{"compound": "C at the Σ3 (110) twist grain boundary in bcc W", "system": "1.17 solute atoms per nm²", "method": "DFT (r2SCAN)", "remark": "this method missed its lab check", "segregation energy from its most stable site in bulk W (negative if bound) (most stable site) [eV]": -1.61}